DFT results

Compound, Space group, Method, Remark, Result
"W2B(211) [I4/mcm]/W(110) [Im-3m] stack, coincidence cell 2", -, r2SCAN+rVV10, -, interfacial work of separation 6.21 J/m²; shortest distance across the interface 2.16 angstrom; work function difference (W2B minus W) -0.0509 eV
GaAs/In0.3125Al0.125Ga0.5625As0.5625P0.4375 on GaAs(001), -, HSE06+SOC, -, CBO (In0.3125Al0.125Ga0.5625As0.5625P0.4375 − GaAs) 0.0993 eV; VBO (GaAs − In0.3125Al0.125Ga0.5625As0.5625P0.4375) 0.198 eV; theoretical band gap of GaAs 1.30 eV; theoretical band gap of In0.3125Al0.125Ga0.5625As0.5625P0.4375 1.60 eV
NiAl(110)/Al-terminated Ta2AlC(0001), -, r2SCAN+rVV10, -, "interfacial work of separation 3.25 J/m²; min(W_sep, 2γ_metal) 3.25 J/m²; interfacial distance 2.20 angstrom"
Fe5Ni6Ge, Immm, r2SCAN, -, ρ_calc 8.59 g cm⁻³; decomposition energy ΔEd (compound minus competing phases) 21 meV per atom; cohesive energy per atom 4.71 eV per atom; density of states at the Fermi energy 0.52 per eV per atom
"interface of MgS with In0.6875Ga0.3125As0.1875P0.8125, pseudomorphic on GaAs(110)", -, HSE06+SOC, this method failed a lab check: barrier for electrons, CBO (In0.6875Ga0.3125As0.1875P0.8125 − MgS) -0.665 eV
monolayer α-In2Se3 (tetrahedral In down) on Cr(100), -, r2SCAN+rVV10 with HSE06 band edges, "the sheet didn't stay whole; this method failed a lab check: a barrier's change between two contacts, against spectra", n-type Schottky barrier height 0.286 eV; p-type Schottky barrier height 1.25 eV
Cr2O3(01-12) [R-3c]/TaON(100) [P21/c] stack, -, r2SCAN+rVV10, -, interfacial work of separation 3.12 J/m²; shortest distance across the interface 1.86 angstrom; interfacial dipole -1.37 eV
Tl(0001) [P63/mmc]/MoP(10-11) [P-6m2] stack, -, r2SCAN+rVV10, -, interfacial work of separation 1.94 J/m²; shortest distance across the interface 2.84 angstrom; work function difference (Tl minus MoP) -0.688 eV